Formula & Symmetry & Case & Functional & Remark & Result \\
\hline
cubic Y$_{2}$O$_{3}$ & Ia-3, cubic & hafnium–aluminum defect pair ($\mathrm{Hf_{Y}}$–$\mathrm{Al_{Y}}$), charge 0, spin 1/2, on the Y site with 6 O at a mean 2.28 Å and the Y site with 6 O at a mean 2.28 Å, about C1 symmetry, nucleus: Y with 6 O at 2.24 to 2.38 Å, 3.79 Å from the atom with the most spin & DD-PBE0 on HSE06 geometries & - & net spin on the atom (in its Voronoi cell) 0.112 electrons \\
monoclinic ZrO$_{2}$ & - & silicon–germanium defect pair ($\mathrm{Si_{Zr}}$–$\mathrm{Ge_{Zr}}$), charge +1, spin 1/2, about C1 symmetry, nucleus: Si with 4 O at 1.64 to 1.68 Å, part of the defect, 2.84 Å from the atom with the most spin & HSE & - & net spin on the atom (in its Voronoi cell) -0.005 electrons; net s spin on the atom (in its PAW sphere) -0.002 electrons; net p spin on the atom (in its PAW sphere) -0.004 electrons; net d spin on the atom (in its PAW sphere) 0.001 electrons \\
zinc-blende SiGe & F-43m & interstitial vanadium (V, which isn't a vacancy), an ordered alloy, charge +2, spin 3/2, about Td symmetry, nucleus: Ge with 4 Si at 2.40 to 2.46 Å and 1 V at 2.82 Å, 2.82 Å from the atom with the most spin, mean of 6 alike & HSE & - & net spin on the atom (in its Voronoi cell) 0.052 electrons; net s spin on the atom (in its PAW sphere) 0.001 electrons; net p spin on the atom (in its PAW sphere) 0.024 electrons; net d spin on the atom (in its PAW sphere) -0.001 electrons \\
HfO2 & Pca21 & Mg on Hf's site next to Ti on Hf's site, charge -1, spin 1/2, about C1 symmetry, nucleus: Hf with 7 O at 2.02 to 2.25 Å, 2.25 Å from the atom with the most spin & HSE & this charge is never the stable one; the electron may be partly the host's own & net spin on the atom (in its Voronoi cell) -0.010 electrons; net p spin on the atom (in its PAW sphere) -0.001 electrons; net d spin on the atom (in its PAW sphere) -0.010 electrons \\